Simulation summary

Compound, Symmetry, Theory, DOS at the Fermi level [per eV per atom], Sommerfeld parameter γ from the bare DOS at EF [mJ/(mol K²)]
Ag2Ca3Sr4, "C2/m, monoclinic", r2SCAN meta-GGA, 0.56, 11.88
ZnAu4Ba8, "C2/m, monoclinic", r2SCAN meta-GGA, 0.77, 23.5
IrLa2, "Cmc21, orthorhombic", r2SCAN meta-GGA, 0.63, 4.41
CuY2La, "P4/mmm, tetragonal", r2SCAN meta-GGA, 1.13, 10.68